Calculated properties

formula & symmetry & case & lab value & method & remark & result \\
\hline
trigonal GaB$_2$Al$_3$N$_6$ & P31m, no. 157 & point defect Hg$_{\mathrm{B}}$, 25% Hg substitution & - & revPBE+D3 & - & net spin moment of the cell 1 μB; largest spin moment on one atom 0.090 μB \\
SnSeS & Imma & (110) surface, 5.4 Å film & - & LDA & - & electron affinity 5.1 eV \\
CaHgAs & P-62m & - & - & r2SCAN & - & density of states within about 0.4 eV of the Fermi level 0.338 states/eV per atom \\
matlockite-type SrFBr & P4/nmm & (100) surface, 8.4 Å film & - & PBEsol & - & surface energy 0.5 J/m2 \\
rhombohedral Zr$_2$Co$_2$PSb & R3m, no. 160 & (11-20)-oriented surface, thickness t = 8.3 Å & - & PBE & - & work function 3.8 eV \\
cubic thallium(I) iodide & - & (110)-oriented surface, thickness t = 5.9 Å & bulk TlI (Cmcm): band gap = 2.8 eV & HSE06@PBE & - & theoretical smallest direct gap 3.014 eV \\
SrCa3O4 & R-3m & (11-20) surface, 5.2 Å film & - & PBEsol & - & mean distance to the nearest neighbour 2.336 Å; distance between the film's outermost nuclei 3.536 Å; shortest distance between two atoms 2.313 Å \\
AlIn3Ga2As6 & P1 & - & - & PBEsol+D3(BJ) & doubtful: the gap is so narrow that the bands may be inverted & mean electron effective mass 0.02 m_e \\
Bi1 Ge1 Sb1 Te4 & R3m, #160 & free-standing 2D crystal, 2 layers & bulk Bi1 Ge1 Sb1 Te4 (trigonal, R-3m): band gap = 0.2 eV & LDA & - & theoretical band gap 0.5 eV \\
monoclinic Ni$_3$Te$_2$ & P2$_1$/m, no. 11 & (010)-oriented surface, thickness t = 3.8 Å & - & PBE & - & mean distance to the nearest neighbour 2.401 Å; distance between the film's outermost nuclei 2.923 Å; shortest distance between two atoms 2.275 Å \\
monoclinic Hf$_2$SiSn & P2$_1$/m, no. 11 & (010)-oriented surface, thickness t = 5.9 Å & - & PBE & - & density of states within about 0.2 eV of the Fermi level 0.430 states/eV per atom \\
rutile stannic oxide & - & neutral point defect H$_{\mathrm{i}}$, biaxially strained by +3% in the (001) plane, supercell of 24 atoms, oxygen-rich & - & MACE-MPA-0 (machine-learned potential) & - & formation energy 0.0 eV \\